Calculated properties

r2SCAN+U shifted to the HSE06 gap gives rhombohedral InFeF₆ [R3̄, No. 148] an energy at which direct absorption first reaches 1 per micrometre of 5.41 eV, a theoretical energy difference ΔE (absorption onset minus band gap) of 0.27 eV, an energy at which direct absorption first reaches 10 per micrometre of 6.18 eV, a direct optical absorption coefficient α at λ = 589 nm of 0.00 per μm and an ideal solar conversion efficiency of a 0.5 micron thick PV cell without phonon-assisted absorption of 0.0 %.
r2SCAN shifted to the HSE06 gap + spin-orbit coupling predicts that trigonal ZnRbSbBr₆ [P312, No. 149] has an energy at which direct absorption first reaches 1 per micrometre of 3.41 eV, a theoretical energy difference ΔE (absorption onset minus band gap) of 0.00 eV, an energy at which direct absorption first reaches 10 per micrometre of 3.57 eV, a direct optical absorption coefficient α at λ = 589 nm of 0.00 per μm and an ideal solar conversion efficiency of a 0.5 micron thick PV cell without phonon-assisted absorption of 1.6 %.
r2SCAN shifted to the HSE06 gap predicts that tetragonal MoLu₂O₆ [I4̄2m, No. 121] has an energy at which direct absorption first reaches 1 per micrometre of 5.11 eV, a theoretical energy difference ΔE (absorption onset minus band gap) of 0.25 eV, an energy at which direct absorption first reaches 10 per micrometre of 5.26 eV, a direct optical absorption coefficient α at λ = 589 nm of 0.00 per μm and an ideal solar conversion efficiency of a 0.5 micron thick PV cell without phonon-assisted absorption of 0.0 %.
r2SCAN+rVV10 shifted to the HSE06 gap gives Cs3NpBr6 [P21/c] an energy at which direct absorption first reaches 1 per micrometre of 4.87 eV, a theoretical energy difference ΔE (absorption onset minus band gap) of 1.07 eV, an energy at which direct absorption first reaches 10 per micrometre of 5.09 eV, a direct optical absorption coefficient α at λ = 589 nm of 0.00 per μm and an ideal solar conversion efficiency of a 0.5 micron thick PV cell without phonon-assisted absorption of 0.0 %.